DFT results

Compound, Symmetry, Case, Method, Remark, Result
Ba2SiTe4, P21/m, "(10-1) surface, Ba-terminated, with Te beneath", r²SCAN+rVV10, -, displacement of surface barium atoms away from the middle of the slab -0.34 Å
GaRuSbO6, P42nm, "(110) surface, terminated by 3 O, with Ga2Ru2Sb2O6 beneath", r²SCAN, -, displacement of surface oxygen atoms away from the middle of the slab 0.01 Å
rubidium trisulfide, Cmc21, "(110) surface, Rb-terminated, with S and S beneath", r²SCAN+rVV10, -, displacement of surface rubidium atoms away from the middle of the slab -0.19 Å
Ca2(O2)F2, C2/m, "(110) surface, ending in F over Ca", r²SCAN, -, displacement of surface fluorine atoms away from the middle of the slab -0.26 Å
BaPb2(CO3)2F2, R-3m, "(10-11) surface, Pb-terminated, with O (out of 3 O), F, C, 2 O (out of 3 O) and Ba beneath", r²SCAN+rVV10, -, displacement of surface lead atoms away from the middle of the slab -0.27 Å
CsSmMnSe3, Cmcm, "(010) surface, Cs-terminated, with 2 Se beneath", r²SCAN+rVV10, -, displacement of surface cesium atoms away from the middle of the slab -0.40 Å
B1 lanthanum arsenide, -, "(111) surface, terminated by half a plane of La, with As beneath", r²SCAN+rVV10, -, displacement of surface lanthanum atoms away from the middle of the slab -0.36 Å
LaY3Se6, P21/m, "(001) surface, Se-terminated, with YSe beneath", r²SCAN+rVV10, -, displacement of surface selenium atoms away from the middle of the slab 0.14 Å
Hf2ZrN, Cmmm, "(110) surface, terminated by half a plane of Zr, with Hf beneath", r²SCAN, -, displacement of surface zirconium atoms away from the middle of the slab -0.31 Å
Zn2Ni3O8, C2/m, "(110) surface, O-terminated, with O and Zn beneath", r²SCAN+U, -, displacement of surface oxygen atoms away from the middle of the slab 0.06 Å
Ba3Ag4Bi4, Immm, "(001) surface, ending in half a plane of BaBi2 over Ba", r²SCAN+rVV10, -, displacement of surface barium atoms away from the middle of the slab 0.11 Å; displacement of surface bismuth atoms away from the middle of the slab -0.08 Å
LaAuIn, P-62m, "(10-10) surface, La-terminated, with Au beneath", r²SCAN, -, displacement of surface lanthanum atoms away from the middle of the slab -0.23 Å
CoNiAl2, P4/mmm, "(102) surface, CoNiAl2-terminated, with CoNiAl2 beneath", r²SCAN, -, displacement of surface aluminum atoms away from the middle of the slab 0.05 Å; displacement of surface cobalt atoms away from the middle of the slab -0.01 Å; displacement of surface nickel atoms away from the middle of the slab -0.12 Å
gadolinium aluminate, Imma, "(110) surface, terminated by half a plane of GdO, with O beneath", r²SCAN, -, displacement of surface oxygen atoms away from the middle of the slab -0.22 Å; displacement of surface gadolinium atoms away from the middle of the slab 0.01 Å
Y7ScO12, C2/c, "(21-1) surface, terminated by 3 O, with 2 O beneath", r²SCAN, -, displacement of surface oxygen atoms away from the middle of the slab -0.06 Å
Ba2NdMoO6, P-1, "(100) surface, ending in half a plane of Nd over O", r²SCAN+U, "The ionisation energy lies outside the usual range, so it may be wrong", displacement of surface neodymium atoms away from the middle of the slab -0.14 Å
FePd7, I4/mmm, "(101) surface, terminated by half a plane of Fe, with Pd beneath", r²SCAN, -, displacement of surface iron atoms away from the middle of the slab -0.31 Å
SrZn2N2, P-3m1, "(10-11) surface, Zn-terminated, with N beneath", r²SCAN, -, displacement of surface zinc atoms away from the middle of the slab -0.36 Å
antimony phosphate, P21/m, "(001) surface, Sb-terminated, with 2 O beneath", r²SCAN+rVV10, -, displacement of surface antimony atoms away from the middle of the slab -0.04 Å
Ti5FeSb2, I4/mcm, "(100) surface, Ti-terminated, with Sb beneath", r²SCAN, -, displacement of surface titanium atoms away from the middle of the slab -0.36 Å
Y5Ir2, C2/c, "(110) surface, Y-terminated, with Ir beneath", r²SCAN, -, displacement of surface yttrium atoms away from the middle of the slab -0.32 Å
YBO3, Cmcm, "(110) surface, ending in O over B and Y2BO5", r²SCAN, -, displacement of surface oxygen atoms away from the middle of the slab 0.00 Å
BaCaCuO3, C2/m, "(100) surface, ending in BaCaO2 over Cu2O2", r²SCAN, -, displacement of surface barium atoms away from the middle of the slab 0.17 Å; displacement of surface calcium atoms away from the middle of the slab -0.12 Å; displacement of surface oxygen atoms away from the middle of the slab -0.01 Å
Li2AgSb, F-43m, "(110) surface, Li2AgSb-terminated, with Li2AgSb beneath", r²SCAN, -, displacement of surface silver atoms away from the middle of the slab -0.36 Å; displacement of surface antimony atoms away from the middle of the slab 0.17 Å